formula, space group, case, theory, remark, smallest-magnitude principal value of the ¹⁷⁷Hf hyperfine tensor [MHz], ¹⁷⁷Hf principal hyperfine coupling constant (middle by magnitude) [MHz], largest-magnitude principal value of the ¹⁷⁷Hf hyperfine tensor [MHz]
monoclinic hafnium(IV) oxide, P2_1/c, "(C(O)–Zr(Hf)) defect complex, charge +1, spin 1/2, on the O site with 3 Hf at a mean 2.08 Å, about C1 symmetry, nucleus: Hf with 7 O at 2.04 to 2.24 Å, 3.14 Å from the atom with the most spin", hybrid DFT (HSE06), the isotropic part lacks core polarization, 25.5, 25.9, 31.3